First-principles data

Task: estimate the SG4 result for ScZrRh2 (Fm-3m).
Answer: E_f -0.9 eV/atom